the reaction Ir(Cp)* → Ir(cyclo[CCHCHCHCH])* + H* on Ir(100) was studied in rev-vdW-DF2 (remark: this method missed its lab check), where its forward activation barrier from the adsorbed reactant equals 1.31 eV.
the reaction Ru(C2H5)Cp(CO)2* → Ru(CH3CH)Cp(CO)2* + H* on Ru(10-11) was studied in optB88-vdW//rev-vdW-DF2 (remark: the same calculation in rev-vdW-DF2 missed its lab check; the barrier may be far too high, as the path may not begin at the reactant's lowest pose), where its forward activation barrier from the adsorbed reactant equals 0.60 eV.
the reaction Al(CH3CH(CH2)CH3)2(iPr-amd)* → Al(CH3CH(CH2)CH3)(iPr-amd)* + CH3CH(CH2)CH3* on Al-terminated NiAl(100) (iPr-amd: N,N'-diisopropylacetamidinate) was studied in r²SCAN+rVV10//rev-vdW-DF2 (remark: the same calculation in rev-vdW-DF2 missed its lab check), where its forward activation barrier from the adsorbed reactant equals 0.64 eV and its E_TS − E(gas-phase reactant) equals -1.64 eV.
H loss from cyclo[C(CH2CH3)CH2CH2CH2CH2]* to the surface, giving cyclo[C(CH2CH3)CH2CH2CH2CH]* + H*, on Al/Ru-terminated RuAl(110) was studied in optB88-vdW//rev-vdW-DF2 (remark: the same calculation in rev-vdW-DF2 missed its lab check), where its forward activation barrier from the adsorbed reactant equals 0.02 eV.
Within r²SCAN+rVV10//rev-vdW-DF2, the reaction Ni(EtCp)2* → Ni(EtCp)* + (EtCp)* on Ni/Si-terminated NiSi(111) precovered with 5.2 Cl per nm² (1.54 nm² cell) (remark: the same calculation in rev-vdW-DF2 missed its lab check on clean surfaces' barriers; the layer rearranges into a higher form than its reference, and a lower one may exist; the search may have missed a lower arrangement of the layer; a lower path may have been missed; DFT didn't follow the whole path; the saddle is mainly another motion than the bond's breaking) is found to have a forward activation barrier from the adsorbed reactant of 0.89 eV.
Within r²SCAN+rVV10//rev-vdW-DF2, CHCHN* → C2H2* + N* on the Al-terminated Ni2Al3(10-11) surface (remark: the same calculation in rev-vdW-DF2 missed its lab check; the surface itself rearranges; a much lower path may exist) is found to have a forward activation barrier from the adsorbed reactant of 1.31 eV.
Within rev-vdW-DF2, the reaction SiHF* → SiF* + H* on Co/Si-terminated CoSi2(110) (remark: this method missed its lab check) is found to have a forward activation barrier from the adsorbed reactant of 0.24 eV.
the cleavage of CH3F* into CH3* and F* on Al/Cu-terminated η2-CuAl(001) (setting with b shortest and a longest) was studied in rev-vdW-DF2 (remark: this method missed its lab check), where its forward activation barrier from the adsorbed reactant equals 0.38 eV and its E_TS − E(gas-phase reactant) equals 0.00 eV.
Within optB88-vdW//rev-vdW-DF2, the reaction NHN* → NH* + N* on Rh(100) (remark: the same calculation in rev-vdW-DF2 missed its lab check) is found to have a forward activation barrier from the adsorbed reactant of 0.79 eV.
the reaction Mo(PF3)* → Mo* + PF3* on Mo/Si-terminated tetragonal MoSi2(110) was studied in rev-vdW-DF2 (remark: this method missed its lab check; a ligand is bound by another atom than usual; the saddle has no imaginary mode on a rigid slab), where its forward activation barrier from the adsorbed reactant equals 0.19 eV.
the reaction HCHO* → CH2* + O* on Al-terminated D023-ZrAl3(110) was studied in optB88-vdW//rev-vdW-DF2 (remark: the same calculation in rev-vdW-DF2 missed its lab check), where its forward activation barrier from the adsorbed reactant equals 0.57 eV and its E_TS − E(gas-phase reactant) equals -1.37 eV.
the reaction PtF6* → PtF5* + F* on Pt(111) was studied in RPBE//rev-vdW-DF2, where its forward activation barrier from the adsorbed reactant equals 0.94 eV and its E_TS − E(gas-phase reactant) equals -1.25 eV.